First-principles data

According to DFT (PBEsol), Ag3AuIn8 in Ibam has a density of states within about 0.4 eV of the Fermi level of 0.358 states/eV per atom and an energy relative to the P422 order of -0.907 meV/atom.
According to OFR2, Ni₄Ca₄Si₃Ge in R3 (+4.5% biaxial strain in the (0001) plane) has a density of states within about 0.4 eV of the Fermi level of 0.412 states/eV per atom.
According to DFT (PBEsol), CaB₂S₄ in Cccm has a bulk modulus of 53 GPa.
At the SCAN level, LuLaO₃ in R3̄c shows a volume of 15 Å³/atom.
According to rSCAN, C2H10N2OTe3W in P21/c has an electron effective mass of 1.73 m_e.
According to DFT (PBEsol), Hg₃PbTeSe₃ in Cm has an electron effective mass of 0.17 m_e.
According to HSE06 hybrid DFT, Hf3IrAu2Al3 in P-62m has a density of states within about 0.2 eV of the Fermi level of 0.326 states/eV per atom.
At the r2SCAN meta-GGA level, Nb2ZnAl3 in R-3m shows a volume of 15 Å³/atom.